Computed values

formula, space group, case, functional, remark, result
211 MAX phase vanadium aluminum carbide, -, "tungsten atom occupying a vanadium lattice site (W_V), 1-in-16 replacement", GGA-PBEsol, -, "near-Fermi-level density of states (DOS, window half-width ≈ 0.4 eV) 0.532 states/eV per atom"
rhombohedral IrNi2AgO6, R3, "cobalt atom occupying a nickel lattice site (CoNi) (3-fold site), 12.5% Co doping", r2SCAN meta-GGA, doubtful, "near-Fermi-level density of states (DOS, window half-width ≈ 0.4 eV) 0.583 states/eV per atom; electron spin polarization in an energy window around E_F 3.78 %; net magnetic moment of the simulation cell (spin only) 10.18 μB; max. atomic spin moment m_s 2.404 μB"
Cu2FeSnS4, I-42m, "Cd substituting for Cu, 1 in 8", r²SCAN+rVV10, not the ground state, net magnetic moment of the simulation cell (spin only) 15.09 μB; max. atomic spin moment m_s 3.272 μB
trigonal TiWN2, P3m1, "neutral antisite titanium on the tungsten sublattice (TiW) (site 1 of 2), vs. pure elements, 32 atoms/cell", GGA-PBEsol, -, E_f -2.22 eV
tetragonal ordered Mg0.6Hg0.4Se, I-4m2, -, r²SCAN+rVV10, -, volume per atom 27.2 Å³/atom
hexagonal La3RhAg2In3, P-62m, -, PET-OMAD-S (machine-learned potential), -, volume per atom 24.2 Å³/atom
TiW, I4/mmm, -, r2SCAN meta-GGA, -, "near-Fermi-level density of states (DOS, window half-width ≈ 0.4 eV) 1.282 states/eV per atom"
(0 0 1)-oriented tetragonal Ti2Au surface, I4/mmm, t_film = 5.6 Å, HSE03, doubtful: it includes the strain energy of another functional's geometry, surface formation energy 3.13 J/m^2